Simulation summary

We ran scalar-relativistic LDA on a pair of neutral Ni atoms in vacuum (lowest state found, head-on (180° c.m. scattering), c.m. energies) (remark: not checked against measurements) and found that its r_min at 1000 eV is 0.526 Å and its r_min at 3000 eV is 0.3765 Å.
When a two-atom system of uncharged Li and Ir in free space (lowest state found, head-on (180° c.m. scattering), c.m. energies) is calculated with scalar-relativistic CCSD(T) (remark: not checked against measurements), the r_min at 300 eV is 0.535 Å, the r_min at 1000 eV is 0.3528 Å and the r_min at 3000 eV is 0.2213 Å.
When an isolated pair of neutral Co and Ta atoms (lowest electronic state found, head-on collision, by centre-of-mass energy) is calculated with scalar-relativistic MP2 (remark: not checked against measurements; lacks spin-orbit coupling, which matters here; far from CCSD(T), as second order isn't enough), the r_min at 1 eV is 1.479 Å, the r_min at 3 eV is 1.444 Å, the r_min at 10 eV is 1.358 Å and the r_min at 30 eV is 1.228 Å.
We ran scalar-relativistic CCSD(T) on a two-atom system of uncharged Sc and Tl in free space (lowest state found, head-on (180° c.m. scattering), c.m. energies) (remark: not checked against measurements; lacks spin-orbit coupling, which matters here) and found that its r_min at 1 eV is 2.251 Å, its r_min at 10 eV is 1.775 Å, its r_min at 30 eV is 1.477 Å and its r_min at 100 eV is 1.153 Å.
When a pair of neutral Y atoms in vacuum (lowest state found, head-on (180° c.m. scattering), c.m. energies) is calculated with scalar-relativistic MP2 (remark: not checked against measurements), the r_min at 1000 eV is 0.644 Å.
When an isolated pair of neutral O and Co atoms (lowest electronic state found, head-on collision, by centre-of-mass energy) is calculated with scalar-relativistic ωB97M-V (remark: not checked against measurements), the r_min at 1000 eV is 0.3795 Å and the r_min at 3000 eV is 0.2363 Å.
When a two-atom system of uncharged Ca and Ru in free space (lowest state found, head-on (180° c.m. scattering), c.m. energies) is calculated with scalar-relativistic r2SCAN (remark: not checked against measurements), the r_min at 1 eV is 1.689 Å, the r_min at 3 eV is 1.598 Å, the r_min at 10 eV is 1.443 Å, the r_min at 30 eV is 1.255 Å, the r_min at 100 eV is 1.014 Å and the r_min at 300 eV is 0.802 Å.
When a two-atom system of uncharged Be and Se in free space (lowest state found, head-on (180° c.m. scattering), c.m. energies) is calculated with scalar-relativistic CCSD(T) (remark: not checked against measurements), the r_min at 1 eV is 1.446 Å, the r_min at 3 eV is 1.374 Å, the r_min at 10 eV is 1.218 Å, the r_min at 30 eV is 0.996 Å, the r_min at 100 eV is 0.716 Å and the r_min at 300 eV is 0.511 Å.
We ran scalar-relativistic ωB97M-V on a two-atom system of uncharged Ne and Cs in free space (lowest state found, head-on (180° c.m. scattering), c.m. energies) (remark: not checked against measurements) and found that its r_min at 1 eV is 2.280 Å, its r_min at 3 eV is 1.982 Å, its r_min at 10 eV is 1.633 Å, its r_min at 30 eV is 1.298 Å, its r_min at 100 eV is 0.989 Å and its r_min at 300 eV is 0.755 Å.
We ran scalar-relativistic MP2 on an isolated pair of neutral C and Cr atoms (lowest electronic state found, head-on collision, by centre-of-mass energy) (remark: not checked against measurements) and found that its r_min at 1 eV is 1.207 Å, its r_min at 3 eV is 1.155 Å, its r_min at 10 eV is 1.043 Å, its r_min at 30 eV is 0.892 Å, its r_min at 100 eV is 0.702 Å and its r_min at 300 eV is 0.522 Å.
We ran scalar-relativistic CCSD(T) on a two-atom system of uncharged Be and Mo in free space (lowest state found, head-on (180° c.m. scattering), c.m. energies) (remark: not checked against measurements) and found that its r_min at 1 eV is 1.834 Å, its r_min at 3 eV is 1.604 Å, its r_min at 10 eV is 1.282 Å, its r_min at 30 eV is 1.016 Å, its r_min at 100 eV is 0.764 Å and its r_min at 300 eV is 0.544 Å.
We ran scalar-relativistic r2SCAN on a two-atom system of uncharged Se and W in free space (lowest state found, head-on (180° c.m. scattering), c.m. energies) (remark: not checked against measurements) and found that its r_min at 1000 eV is 0.673 Å and its r_min at 3000 eV is 0.4986 Å.
When a two-atom system of uncharged Be and Bi in free space (lowest state found, head-on (180° c.m. scattering), c.m. energies) is calculated with scalar-relativistic ωB97M-V (remark: not checked against measurements; lacks spin-orbit coupling, which matters here), the r_min at 1 eV is 1.839 Å, the r_min at 3 eV is 1.683 Å, the r_min at 10 eV is 1.435 Å, the r_min at 30 eV is 1.149 Å and the r_min at 100 eV is 0.857 Å.
When a two-atom system of uncharged H and Si in free space (lowest state found, head-on (180° c.m. scattering), c.m. energies) is calculated with scalar-relativistic MP2 (remark: not checked against measurements), the r_min at 1000 eV is 0.1094 Å.
When a two-atom system of uncharged Ag and Bi in free space (lowest state found, head-on (180° c.m. scattering), c.m. energies) is calculated with scalar-relativistic MP2 (remark: not checked against measurements; lacks spin-orbit coupling, which matters here), the r_min at 1 eV is 2.074 Å, the r_min at 3 eV is 1.964 Å, the r_min at 10 eV is 1.771 Å, the r_min at 30 eV is 1.548 Å and the r_min at 100 eV is 1.280 Å.
We ran scalar-relativistic MP2 on a two-atom system of uncharged Cl and Sr in free space (lowest state found, head-on (180° c.m. scattering), c.m. energies) (remark: not checked against measurements) and found that its r_min at 1 eV is 1.887 Å, its r_min at 3 eV is 1.811 Å, its r_min at 10 eV is 1.635 Å, its r_min at 30 eV is 1.384 Å, its r_min at 100 eV is 1.067 Å and its r_min at 300 eV is 0.795 Å.